Calculated properties

* Ti6HgAlN2 (Fm-3m): r²SCAN ρ 6.37 g/cc, decomposition energy ΔE_d (compound minus competing phases) 33 meV/atom, energy of cohesion 5.17 eV/atom, DOS at the Fermi level 0.67 per eV per atom
* BiLi5S4 (R-3m, No. 166): r2SCAN+rVV10 ρ 3.42 g/cc, decomposition energy ΔE_d (compound minus competing phases) 22 meV/atom, energy of cohesion 3.53 eV/atom
* MgCsI3 (I4/mcm, No. 140): rev-vdW-DF2 ρ 4.54 g/cc, decomposition energy ΔE_d (compound minus competing phases) 42 meV/atom
* Nb3P (I-4, No. 82): r²SCAN ρ 7.80 g/cc, decomposition energy ΔE_d (compound minus competing phases) 28 meV/atom, energy of cohesion 6.37 eV/atom, DOS at the Fermi level 0.65 per eV per atom; vs measured: Nb3P (P42/n): density 7.875 g/cm³ (X-ray)
* B2O3 (Cmcm, No. 63): r2SCAN+rVV10 ρ 2.44 g/cc, decomposition energy ΔE_d (compound minus competing phases) 45 meV/atom, energy of cohesion 6.77 eV/atom; vs measured: B2O3 (amorphous): density 1.844 g/cm³ (291 to 298 K); B2O3 (phase not stated): cohesive energy 6.467 eV per atom (heats of formation)
* OsLa3I3 (I4132, No. 214): r2SCAN+rVV10 ρ 6.68 g/cc, decomposition energy ΔE_d (compound minus competing phases) 22 meV/atom, energy of cohesion 4.87 eV/atom, DOS at the Fermi level 0.77 per eV per atom
* TlAu4I5 (P-421m): r2SCAN+rVV10 ρ 8.16 g/cc, decomposition energy ΔE_d (compound minus competing phases) 34 meV/atom, energy of cohesion 2.63 eV/atom
* Sr3La2Al2O10 (I4/mmm, No. 139): r²SCAN ρ 5.62 g/cc, energy of cohesion 6.06 eV/atom